DFT results

1. dinickel trioxide (Ni2O3) [R-3c, no. 167], (01-12) facet: DFT-r2SCAN COOH adsorption energy using the regularized-restored SCAN (r²SCAN) functional -2.39 eV, HCOO adsorption energy using the regularized-restored SCAN (r²SCAN) functional -0.88 eV, E_ads(COOH) − E_ads(HCOO) (r2SCAN) -1.507 eV
2. CrErF6 [Fm-3m, no. 225]: r²SCAN+U E_f -3.76 eV atom⁻¹